Calculated properties

Q: What does r²SCAN give for beta-platinum(IV) oxide?
A: The lowest optical phonon at the zone centre (negative if imaginary) is 175.9 cm⁻¹.

Task: estimate the vdW-DF result for hexagonal close-packed zinc ((11$\bar{2}$0) biaxial strain, ε = +1.5%).
Answer: lowest optical phonon at the zone centre (negative if imaginary) 101.7 cm⁻¹